Q: What does r²SCAN give for Zr4Bi3 (space group No. 220)?
A: The a-axis lattice constant is 8.825 angstrom.

Task: estimate the rev-vdW-DF2 result for a free-standing 2D crystal of PbO (space group No. 62) (1 layer).
Answer: IP 4.9 eV

Task: estimate the GGA-PBEsol result for the (010) surface of LaSc2Ga4 (space group Immm) (8.3 Å film).
Answer: surface energy per unit area 1.4 J m⁻²

Task: estimate the PBEsol+SOC result for TlFeBr3 (space group Pnma).
Answer: D(E) averaged from about 0.4 eV below to about 0.4 eV above EF 0.644 states/eV per atom, maximum spin magnetic moment on a single atom 3.431 μ_B and largest absolute orbital contribution to an atom's magnetic moment 0.146 μ_B

Task: estimate the HSE06+D3(BJ) result for a free-standing 2D crystal of Nb2Mo2S3Se5 (space group No. 8) (2 layers).
Answer: computed Eg 0.3 eV

Q: What does GGA-PBEsol give for a neutral platinum-on-manganese antisite (Pt_Mn) in Mn2PtNi5 (space group No. 55) (32-atom cell)?
A: The D(E) averaged from about 0.4 eV below to about 0.4 eV above EF is 1.168 states/eV per atom, the spin polarisation of the electronic states near the Fermi level is 4.02 %, the net spin magnetization integrated over the cell is 34.47 μ_B and the maximum spin magnetic moment on a single atom is 3.218 μ_B.

Task: estimate the MACE-MPA-0 (machine-learned potential) result for Mg substituting for Ti in Hf3TiC4 (space group C2/m) (1 in 6).
Answer: substitutional energy 3.2 eV

Task: estimate the OFR2 result for PdAgF4 (space group C2/c).
Answer: D(E) averaged from about 0.4 eV below to about 0.4 eV above EF 0.509 states/eV per atom

Task: estimate the HSEsol result for a rock-salt NdN(110) slab (3.5 Å film).
Answer: maximum spin magnetic moment on a single atom 2.847 μ_B

Task: estimate the r²SCAN result for nitrogen on the oxygen site (N_O) (3-fold site) in La2PbSnO6 (space group No. 146) (1 in 24).
Answer: a-axis lattice constant 6.032 angstrom, c lattice constant 15.27 angstrom, average distance from the impurity site to its closest neighbour 2.130 angstrom and per-atom volume change ΔV/V0 -1.306 %

Task: estimate the AM05 result for the (11-20) surface of CaAuSb (space group P63mc) (4.6 Å film).
Answer: electron affinity (EA) 3.1 eV

Task: estimate the LDA result for In substituting for Mn in a sheet of HMnCl3 (1 in 6) (remark: not the ground state; doubtful).
Answer: computed largest gap near EF 1.013 eV and computed gap between the highest occupied and lowest unoccupied levels 0.365 eV